{"compound": "Br5CuKMn", "space_group": "No. 15", "method": "r2SCAN+U+rVV10", "abs(C_Q) for Cu [MHz]": 66.3, "highest nuclear quadrupole resonance frequency of copper [MHz]": 33.1, "V_zz(Mn) [×10²¹ V/m²]": -2.28, "EFG asymmetry parameter η at the Mn site": 0.50, "abs(C_Q) for Mn [MHz]": 18.2, "highest nuclear quadrupole resonance frequency of manganese [MHz]": 5.23}
{"compound": "Br6Cl2Ga2Mn", "space_group": "No. 12", "method": "r2SCAN+U+rVV10", "abs(C_Q) for Ga [MHz]": 18.0, "highest nuclear quadrupole resonance frequency of gallium [MHz]": 9.04, "V_zz(Cl) [×10²¹ V/m²]": 16.9, "EFG asymmetry parameter η at the Cl site": 0.32, "abs(C_Q) for Cl [MHz]": 33.4, "highest nuclear quadrupole resonance frequency of chlorine [MHz]": 17.0}
{"compound": "Ag5GaMg2", "space_group": "No. 55", "method": "r²SCAN", "abs(C_Q) for Ga [MHz]": 8.37, "highest nuclear quadrupole resonance frequency of gallium [MHz]": 4.30}
{"compound": "C2HfTi", "space_group": "No. 166", "method": "r²SCAN", "abs(C_Q) for Ti [MHz]": 2.34, "highest nuclear quadrupole resonance frequency of titanium [MHz]": 0.502, "V_zz(C) [×10²¹ V/m²]": 0.06, "EFG asymmetry parameter η at the C site": 0.00}
{"compound": "Cu2GeInLa", "space_group": "No. 129", "method": "r²SCAN", "abs(C_Q) for In [MHz]": 162, "highest nuclear quadrupole resonance frequency of indium [MHz]": 27.0, "V_zz(Ge) [×10²¹ V/m²]": 1.93, "EFG asymmetry parameter η at the Ge site": 0.00, "abs(C_Q) for Ge [MHz]": 9.16, "highest nuclear quadrupole resonance frequency of germanium [MHz]": 1.53}
{"compound": "CeCoLi2O4", "space_group": "No. 121", "method": "r2SCAN+U", "abs(C_Q) for Co [MHz]": 67.7, "highest nuclear quadrupole resonance frequency of cobalt [MHz]": 14.5, "V_zz(O) [×10²¹ V/m²]": 2.31, "EFG asymmetry parameter η at the O site": 0.85, "abs(C_Q) for O [MHz]": 1.43, "highest nuclear quadrupole resonance frequency of oxygen [MHz]": 0.387}
{"compound": "HfRh6Zr", "space_group": "No. 123", "method": "r²SCAN", "abs(C_Q) for Zr [MHz]": 2.38, "highest nuclear quadrupole resonance frequency of zirconium [MHz]": 0.713}
{"compound": "NaBaBSe3", "space_group": "C2/m", "method": "r2SCAN+rVV10", "abs(C_Q) for B [MHz]": 2.19, "highest nuclear quadrupole resonance frequency of boron [MHz]": 1.10}
{"compound": "Al2CuLa8", "space_group": "No. 12", "method": "r²SCAN", "abs(C_Q) for Al [MHz]": 4.25, "highest nuclear quadrupole resonance frequency of aluminum [MHz]": 1.20}
{"compound": "AlGaMgS4", "space_group": "No. 74", "method": "r²SCAN", "abs(C_Q) for Ga [MHz]": 8.88, "highest nuclear quadrupole resonance frequency of gallium [MHz]": 5.13, "V_zz(Al) [×10²¹ V/m²]": -0.92, "EFG asymmetry parameter η at the Al site": 0.25, "abs(C_Q) for Al [MHz]": 3.27, "highest nuclear quadrupole resonance frequency of aluminum [MHz]": 0.969}
{"compound": "LaMn2C2", "space_group": "Fddd", "method": "r²SCAN", "abs(C_Q) for Mn [MHz]": 34.5, "highest nuclear quadrupole resonance frequency of manganese [MHz]": 10.3, "V_zz(C) [×10²¹ V/m²]": 1.37, "EFG asymmetry parameter η at the C site": 0.50}
{"compound": "CaCu2In5", "space_group": "No. 71", "method": "r²SCAN", "abs(C_Q) for Cu [MHz]": 6.54, "highest nuclear quadrupole resonance frequency of copper [MHz]": 3.39}
{"compound": "Fe2I8NaRb", "space_group": "No. 147", "method": "r2SCAN+U+rVV10", "abs(C_Q) for Na [MHz]": 0.234, "highest nuclear quadrupole resonance frequency of sodium [MHz]": 0.117, "V_zz(Fe) [×10²¹ V/m²]": -0.24, "EFG asymmetry parameter η at the Fe site": 0.40}
{"compound": "CuGaO4Rh", "space_group": "No. 91", "method": "r2SCAN+U", "abs(C_Q) for Ga [MHz]": 8.51, "highest nuclear quadrupole resonance frequency of gallium [MHz]": 4.90, "V_zz(Rh) [×10²¹ V/m²]": -2.17, "EFG asymmetry parameter η at the Rh site": 0.47}
{"compound": "V4InGeC2", "space_group": "P-6m2", "method": "r²SCAN", "abs(C_Q) for Ge [MHz]": 82.8, "highest nuclear quadrupole resonance frequency of germanium [MHz]": 13.8, "V_zz(C) [×10²¹ V/m²]": 0.07, "EFG asymmetry parameter η at the C site": 0.00}
{"compound": "MnNbTe4", "space_group": "P2/m", "method": "r2SCAN+rVV10", "abs(C_Q) for Nb [MHz]": 47.1, "highest nuclear quadrupole resonance frequency of niobium [MHz]": 7.74}
{"compound": "Nb3Sb2Te5", "space_group": "I-43m", "method": "r²SCAN", "abs(C_Q) for Sb [MHz]": 470, "highest nuclear quadrupole resonance frequency of antimony [MHz]": 141}
{"compound": "Nb2Ru3Zn2", "space_group": "C2/m", "method": "r²SCAN", "abs(C_Q) for Zn [MHz]": 13.7, "highest nuclear quadrupole resonance frequency of zinc [MHz]": 3.72}
{"compound": "Sc2MgCSb", "space_group": "P4/mmm", "method": "r²SCAN", "abs(C_Q) for Mg [MHz]": 22.9, "highest nuclear quadrupole resonance frequency of magnesium [MHz]": 6.86, "V_zz(C) [×10²¹ V/m²]": 1.66, "EFG asymmetry parameter η at the C site": 0.00, "V_zz(Sb) [×10²¹ V/m²]": -5.27, "EFG asymmetry parameter η at the Sb site": 0.00}
{"compound": "AlSr3Zn", "space_group": "No. 63", "method": "r2SCAN+rVV10", "abs(C_Q) for Al [MHz]": 1.46, "highest nuclear quadrupole resonance frequency of aluminum [MHz]": 0.432}
{"compound": "MoO3 (molybdenum trioxide)", "space_group": "No. 161", "method": "r²SCAN", "abs(C_Q) for O [MHz]": 2.01, "highest nuclear quadrupole resonance frequency of oxygen [MHz]": 0.566}
{"compound": "KLiInCl5", "space_group": "C2/c", "method": "r2SCAN+rVV10", "abs(C_Q) for Li [MHz]": 0.038, "highest nuclear quadrupole resonance frequency of lithium [MHz]": 0.019, "V_zz(In) [×10²¹ V/m²]": 4.93, "EFG asymmetry parameter η at the In site": 0.23, "abs(C_Q) for In [MHz]": 92.1, "highest nuclear quadrupole resonance frequency of indium [MHz]": 15.3}
{"compound": "GaMgMnO4", "space_group": "No. 91", "method": "r2SCAN+U", "abs(C_Q) for Mn [MHz]": 33.2, "highest nuclear quadrupole resonance frequency of manganese [MHz]": 9.20, "V_zz(Ga) [×10²¹ V/m²]": 6.48, "EFG asymmetry parameter η at the Ga site": 0.42, "abs(C_Q) for Ga [MHz]": 26.8, "highest nuclear quadrupole resonance frequency of gallium [MHz]": 13.8}
{"compound": "K2LiVBr6", "space_group": "C2/m", "method": "r2SCAN+U+rVV10", "abs(C_Q) for Li [MHz]": 0.034, "highest nuclear quadrupole resonance frequency of lithium [MHz]": 0.018, "V_zz(V) [×10²¹ V/m²]": 6.88, "EFG asymmetry parameter η at the V site": 0.59, "abs(C_Q) for V [MHz]": 8.65, "highest nuclear quadrupole resonance frequency of vanadium [MHz]": 1.79}
{"compound": "CsGeRbS2Te", "space_group": "No. 12", "method": "r2SCAN+rVV10", "abs(C_Q) for Rb [MHz]": 8.85, "highest nuclear quadrupole resonance frequency of rubidium [MHz]": 5.05, "V_zz(Ge) [×10²¹ V/m²]": -8.73, "EFG asymmetry parameter η at the Ge site": 0.74, "abs(C_Q) for Ge [MHz]": 41.4, "highest nuclear quadrupole resonance frequency of germanium [MHz]": 6.58}
{"compound": "Co2ZrSi", "space_group": "Cmcm", "method": "r²SCAN", "abs(C_Q) for Zr [MHz]": 12.6, "highest nuclear quadrupole resonance frequency of zirconium [MHz]": 3.50, "V_zz(Si) [×10²¹ V/m²]": 2.29, "EFG asymmetry parameter η at the Si site": 0.20}
{"compound": "As2HfSe2Zr", "space_group": "No. 44", "method": "r²SCAN", "abs(C_Q) for Zr [MHz]": 13.4, "highest nuclear quadrupole resonance frequency of zirconium [MHz]": 3.88, "V_zz(As) [×10²¹ V/m²]": 21.4, "EFG asymmetry parameter η at the As site": 0.39, "abs(C_Q) for As [MHz]": 161, "highest nuclear quadrupole resonance frequency of arsenic [MHz]": 82.3}
{"compound": "C13H11ClCuN3", "space_group": "Cmc21", "method": "r2SCAN+rVV10", "abs(C_Q) for Cl [MHz]": 17.2, "highest nuclear quadrupole resonance frequency of chlorine [MHz]": 8.72}
{"compound": "HfZr3Bi2", "space_group": "Cmmm", "method": "r²SCAN", "abs(C_Q) for Bi [MHz]": 218, "highest nuclear quadrupole resonance frequency of bismuth [MHz]": 34.3}
{"compound": "BaBi2CaCd", "space_group": "No. 36", "method": "r2SCAN+rVV10", "abs(C_Q) for Ca [MHz]": 1.02, "highest nuclear quadrupole resonance frequency of calcium [MHz]": 0.219, "V_zz(Cd) [×10²¹ V/m²]": 4.74, "EFG asymmetry parameter η at the Cd site": 0.53}
{"compound": "KO8S2V", "space_group": "No. 12", "method": "r2SCAN+U", "abs(C_Q) for V [MHz]": 9.24, "highest nuclear quadrupole resonance frequency of vanadium [MHz]": 1.81, "V_zz(S) [×10²¹ V/m²]": -2.90, "EFG asymmetry parameter η at the S site": 0.00, "abs(C_Q) for S [MHz]": 4.87, "highest nuclear quadrupole resonance frequency of sulfur [MHz]": 2.43}
{"compound": "Br2HgV", "space_group": "No. 13", "method": "r2SCAN+U+rVV10", "abs(C_Q) for Br [MHz]": 6.33, "highest nuclear quadrupole resonance frequency of bromine [MHz]": 3.62}